According to r2SCAN+rVV10, amorphous Al73Ba22B5 oxynitride with 47% N (remark: a learned potential made the glass) has a harmonic vibrational heat capacity per unit mass at 500 K of 0.665 J/g·K and a harmonic vibrational heat capacity per unit mass at 600 K of 0.697 J/g·K.
At the r2SCAN+rVV10 level, glassy Ge25As15Te60 (at.%) (remark: a learned potential made the glass) shows a harmonic vibrational heat capacity per unit mass at 100 K of 0.183 J/g·K, a harmonic vibrational heat capacity per unit mass at 150 K of 0.208 J/g·K, a harmonic vibrational heat capacity per unit mass at 200 K of 0.219 J/g·K, a harmonic vibrational heat capacity per unit mass at 250 K of 0.224 J/g·K, a harmonic vibrational heat capacity per unit mass at 300 K of 0.228 J/g·K and a harmonic vibrational heat capacity per unit mass at 400 K of 0.231 J/g·K.
At the DFT (r2SCAN) level, melt-quenched amorphous Fe68Ti15B17 (at.%) (remark: a learned potential made the glass) shows a harmonic vibrational heat capacity per unit mass at 500 K of 0.501 J/g·K and a harmonic vibrational heat capacity per unit mass at 600 K of 0.509 J/g·K.
According to DFT (r2SCAN), glassy W62N38 (at.%) (remark: a learned potential made the glass) has a harmonic vibrational heat capacity per unit mass at 500 K of 0.192 J/g·K and a harmonic vibrational heat capacity per unit mass at 600 K of 0.197 J/g·K.
At the r2SCAN+rVV10 level, glassy Ge26Te31Se43 (at.%) (remark: a learned potential made the glass) shows a harmonic vibrational heat capacity per unit mass at 100 K of 0.194 J/g·K, a harmonic vibrational heat capacity per unit mass at 150 K of 0.227 J/g·K, a harmonic vibrational heat capacity per unit mass at 200 K of 0.243 J/g·K, a harmonic vibrational heat capacity per unit mass at 250 K of 0.252 J/g·K, a harmonic vibrational heat capacity per unit mass at 300 K of 0.257 J/g·K and a harmonic vibrational heat capacity per unit mass at 400 K of 0.263 J/g·K.
According to r2SCAN+rVV10, glassy (B2O3)0.35(SiO2)0.571(P2O5)0.079 (remark: a learned potential made the glass) has a harmonic vibrational heat capacity per unit mass at 500 K of 1.06 J/g·K and a harmonic vibrational heat capacity per unit mass at 600 K of 1.15 J/g·K.
According to DFT (r2SCAN), melt-quenched amorphous Fe67.5V7.5P15C10 (at.%) (remark: a learned potential made the glass) has a harmonic vibrational heat capacity per unit mass at 100 K of 0.245 J/g·K, a harmonic vibrational heat capacity per unit mass at 150 K of 0.344 J/g·K, a harmonic vibrational heat capacity per unit mass at 200 K of 0.402 J/g·K, a harmonic vibrational heat capacity per unit mass at 250 K of 0.437 J/g·K, a harmonic vibrational heat capacity per unit mass at 300 K of 0.460 J/g·K and a harmonic vibrational heat capacity per unit mass at 400 K of 0.486 J/g·K.
At the r2SCAN+rVV10 level, glassy Sn15Te85 (at.%) (remark: a learned potential made the glass) shows a harmonic vibrational heat capacity per unit mass at 100 K of 0.171 J/g·K, a harmonic vibrational heat capacity per unit mass at 150 K of 0.184 J/g·K, a harmonic vibrational heat capacity per unit mass at 200 K of 0.190 J/g·K, a harmonic vibrational heat capacity per unit mass at 250 K of 0.192 J/g·K, a harmonic vibrational heat capacity per unit mass at 300 K of 0.194 J/g·K and a harmonic vibrational heat capacity per unit mass at 400 K of 0.195 J/g·K.
At the DFT (r2SCAN) level, amorphous Ni55P23Ta17W5 (remark: a learned potential made the glass) shows a harmonic vibrational heat capacity per unit mass at 100 K of 0.171 J/g·K, a harmonic vibrational heat capacity per unit mass at 150 K of 0.226 J/g·K, a harmonic vibrational heat capacity per unit mass at 200 K of 0.257 J/g·K, a harmonic vibrational heat capacity per unit mass at 250 K of 0.274 J/g·K, a harmonic vibrational heat capacity per unit mass at 300 K of 0.285 J/g·K and a harmonic vibrational heat capacity per unit mass at 400 K of 0.297 J/g·K.
According to r2SCAN+rVV10, glassy B2O3–Al2O3 (60 mol% B2O3, 40 mol% Al2O3) (remark: a learned potential made the glass) has a harmonic vibrational heat capacity per unit mass at 100 K of 0.291 J/g·K, a harmonic vibrational heat capacity per unit mass at 150 K of 0.458 J/g·K, a harmonic vibrational heat capacity per unit mass at 200 K of 0.607 J/g·K, a harmonic vibrational heat capacity per unit mass at 250 K of 0.736 J/g·K, a harmonic vibrational heat capacity per unit mass at 300 K of 0.846 J/g·K and a harmonic vibrational heat capacity per unit mass at 400 K of 1.02 J/g·K.
According to r2SCAN+rVV10, glassy (Al2O3)0.29(SiO2)0.452(TiO2)0.168(BaO)0.09 (remark: a learned potential made the glass) has a harmonic vibrational heat capacity per unit mass at 500 K of 0.849 J/g·K and a harmonic vibrational heat capacity per unit mass at 600 K of 0.896 J/g·K.
According to r2SCAN+rVV10, glassy (HfO2)0.712(ZrO2)0.241(Al2O3)0.047 (remark: a learned potential made the glass) has a harmonic vibrational heat capacity per unit mass at 500 K of 0.372 J/g·K and a harmonic vibrational heat capacity per unit mass at 600 K of 0.385 J/g·K.
At the DFT (r2SCAN) level, melt-quenched amorphous Zr50Pt35P15 (at.%) (remark: a learned potential made the glass) shows a harmonic vibrational heat capacity per unit mass at 100 K of 0.143 J/g·K, a harmonic vibrational heat capacity per unit mass at 150 K of 0.173 J/g·K, a harmonic vibrational heat capacity per unit mass at 200 K of 0.187 J/g·K, a harmonic vibrational heat capacity per unit mass at 250 K of 0.195 J/g·K, a harmonic vibrational heat capacity per unit mass at 300 K of 0.199 J/g·K and a harmonic vibrational heat capacity per unit mass at 400 K of 0.204 J/g·K.
At the DFT (r2SCAN) level, amorphous W58Al21Zr21 (remark: a learned potential made the glass) shows a harmonic vibrational heat capacity per unit mass at 100 K of 0.121 J/g·K, a harmonic vibrational heat capacity per unit mass at 150 K of 0.150 J/g·K, a harmonic vibrational heat capacity per unit mass at 200 K of 0.165 J/g·K, a harmonic vibrational heat capacity per unit mass at 250 K of 0.173 J/g·K, a harmonic vibrational heat capacity per unit mass at 300 K of 0.177 J/g·K and a harmonic vibrational heat capacity per unit mass at 400 K of 0.183 J/g·K.
According to r2SCAN+rVV10, amorphous Ge8Se65Te27 (remark: a learned potential made the glass) has a harmonic vibrational heat capacity per unit mass at 500 K of 0.268 J/g·K and a harmonic vibrational heat capacity per unit mass at 600 K of 0.269 J/g·K.
According to r2SCAN+rVV10, amorphous Ta68Hf18Y14 oxide (remark: a learned potential made the glass) has a harmonic vibrational heat capacity per unit mass at 500 K of 0.353 J/g·K and a harmonic vibrational heat capacity per unit mass at 600 K of 0.366 J/g·K.
According to r2SCAN+rVV10, glassy (ZnO)0.403(Ga2O3)0.195(In2O3)0.148(ZrO2)0.255 (remark: a learned potential made the glass) has a harmonic vibrational heat capacity per unit mass at 100 K of 0.199 J/g·K, a harmonic vibrational heat capacity per unit mass at 150 K of 0.291 J/g·K, a harmonic vibrational heat capacity per unit mass at 200 K of 0.361 J/g·K, a harmonic vibrational heat capacity per unit mass at 250 K of 0.412 J/g·K, a harmonic vibrational heat capacity per unit mass at 300 K of 0.449 J/g·K and a harmonic vibrational heat capacity per unit mass at 400 K of 0.495 J/g·K.
At the r2SCAN+rVV10 level, glassy (SiO2)0.55(CaO)0.37(TiO2)0.08 (remark: a learned potential made the glass) shows a harmonic vibrational heat capacity per unit mass at 500 K of 0.904 J/g·K and a harmonic vibrational heat capacity per unit mass at 600 K of 0.951 J/g·K.
At the r2SCAN+rVV10 level, glassy (HfO2)0.787(TiO2)0.149(La2O3)0.064 (remark: a learned potential made the glass) shows a harmonic vibrational heat capacity per unit mass at 100 K of 0.127 J/g·K, a harmonic vibrational heat capacity per unit mass at 150 K of 0.189 J/g·K, a harmonic vibrational heat capacity per unit mass at 200 K of 0.238 J/g·K, a harmonic vibrational heat capacity per unit mass at 250 K of 0.274 J/g·K, a harmonic vibrational heat capacity per unit mass at 300 K of 0.300 J/g·K and a harmonic vibrational heat capacity per unit mass at 400 K of 0.334 J/g·K.
According to r2SCAN+rVV10, glassy (ZrO2)0.613(Bi2O3)0.227(TiO2)0.16 (remark: a learned potential made the glass) has a harmonic vibrational heat capacity per unit mass at 100 K of 0.157 J/g·K, a harmonic vibrational heat capacity per unit mass at 150 K of 0.229 J/g·K, a harmonic vibrational heat capacity per unit mass at 200 K of 0.283 J/g·K, a harmonic vibrational heat capacity per unit mass at 250 K of 0.322 J/g·K, a harmonic vibrational heat capacity per unit mass at 300 K of 0.349 J/g·K and a harmonic vibrational heat capacity per unit mass at 400 K of 0.384 J/g·K.
At the DFT (r2SCAN) level, melt-quenched amorphous W71Zr29 (at.%) (remark: a learned potential made the glass; some cells are partly ordered) shows a harmonic vibrational heat capacity per unit mass at 500 K of 0.157 J/g·K and a harmonic vibrational heat capacity per unit mass at 600 K of 0.157 J/g·K.
According to r2SCAN+rVV10, glassy As5P10Te50S35 (at.%) (remark: a learned potential made the glass) has a harmonic vibrational heat capacity per unit mass at 500 K of 0.295 J/g·K and a harmonic vibrational heat capacity per unit mass at 600 K of 0.298 J/g·K.
At the DFT (r2SCAN) level, glassy Ti30Mg28Zr23N19 (at.%) (remark: a learned potential made the glass; some cells are partly ordered) shows a harmonic vibrational heat capacity per unit mass at 100 K of 0.261 J/g·K, a harmonic vibrational heat capacity per unit mass at 150 K of 0.362 J/g·K, a harmonic vibrational heat capacity per unit mass at 200 K of 0.422 J/g·K, a harmonic vibrational heat capacity per unit mass at 250 K of 0.460 J/g·K, a harmonic vibrational heat capacity per unit mass at 300 K of 0.485 J/g·K and a harmonic vibrational heat capacity per unit mass at 400 K of 0.513 J/g·K.
At the r2SCAN+rVV10 level, glassy Ge28Si23Se49 (at.%) (remark: a learned potential made the glass) shows a harmonic vibrational heat capacity per unit mass at 100 K of 0.228 J/g·K, a harmonic vibrational heat capacity per unit mass at 150 K of 0.283 J/g·K, a harmonic vibrational heat capacity per unit mass at 200 K of 0.315 J/g·K, a harmonic vibrational heat capacity per unit mass at 250 K of 0.334 J/g·K, a harmonic vibrational heat capacity per unit mass at 300 K of 0.347 J/g·K and a harmonic vibrational heat capacity per unit mass at 400 K of 0.360 J/g·K.